Within r²SCAN, Rh<sub>2</sub>MnSb (#139) is found to have a total magnetic moment per atom of 1.12 μ_B/atom.
Within r²SCAN, Ti<sub>3</sub>Cd<sub>2</sub>B<sub>4</sub> (#164) is found to have a total magnetic moment per atom of 0.00 μ_B/atom.
Y<sub>3</sub>Rh<sub>4</sub> (#148) was studied in r²SCAN, where its total magnetic moment per atom equals 0.00 μ_B/atom.
Within r²SCAN, SrIrGa4 (Pmma) is found to have a total magnetic moment per atom of 0.00 μ_B/atom.
Within r2SCAN+rVV10, ReGaSi (Fdd2) is found to have a total magnetic moment per atom of 0.00 μ_B/atom.
AsPSe<sub>3</sub> (#14) was studied in r2SCAN+D4, where its total magnetic moment per atom equals 0.00 μ_B/atom.
NiPd3 (I4/mmm) was studied in r²SCAN, where its total magnetic moment per atom equals 0.48 μ_B/atom.
Within r2SCAN+rVV10, ordered ZnTe<sub>0.5</sub>Se<sub>0.5</sub> (#160) is found to have a total magnetic moment per atom of 0.00 μ_B/atom.
Within r²SCAN, NdCu3Ni4O12 (R-3, no. 148) (remark: 4f moments left out) is found to have a total magnetic moment per atom of 0.00 μ_B/atom.
Within HSE06+D3, SnO (Cmcm) is found to have a total magnetic moment per atom of 0.00 μ_B/atom.
Lu<sub>3</sub>Ni<sub>2</sub> (#12) was studied in r²SCAN (remark: the magnetic order is undecided), where its total magnetic moment per atom equals 0.05 μ_B/atom.
Within r²SCAN, GeSi<sub>2</sub>N<sub>4</sub> (#122) is found to have a total magnetic moment per atom of 0.00 μ_B/atom.
Within r2SCAN+rVV10, Ta<sub>2</sub>CBi<sub>2</sub> (#166) is found to have a total magnetic moment per atom of 0.00 μ_B/atom.
Within r²SCAN, ScHf3C3N (Pm-3m) is found to have a total magnetic moment per atom of 0.00 μ_B/atom.
BaCuScTe<sub>3</sub> (#63) was studied in r²SCAN, where its total magnetic moment per atom equals 0.00 μ_B/atom.
perovskite CaRhO<sub>3</sub> was studied in r²SCAN, where its total magnetic moment per atom equals 0.20 μ_B/atom.
Within PBEsol, TiWC2 (R3m) is found to have a total magnetic moment per atom of 0.00 μ_B/atom.
Within r2SCAN+U+rVV10, TiSb(PO<sub>4</sub>)<sub>3</sub> (#148) is found to have a total magnetic moment per atom of 0.00 μ_B/atom.
Within r2SCAN+rVV10, Mg<sub>2</sub>RhAgSb<sub>2</sub> (#115) is found to have a total magnetic moment per atom of 0.00 μ_B/atom.
Within PBEsol, LaC<sub>6</sub> (#194) is found to have a total magnetic moment per atom of 0.00 μ_B/atom.
Co<sub>2</sub>Ni (#62) was studied in r²SCAN, where its total magnetic moment per atom equals 1.46 μ_B/atom.
Within r²SCAN, ZnSc4Hf(AsO4)6 (C2/m) is found to have a total magnetic moment per atom of 0.00 μ_B/atom.
BaSnTeSe (#129) was studied in optB86b-vdW, where its total magnetic moment per atom equals 0.00 μ_B/atom.
Ba10Zr4TiS20 (I4/m) was studied in vdW-DF3-opt2, where its total magnetic moment per atom equals 0.00 μ_B/atom.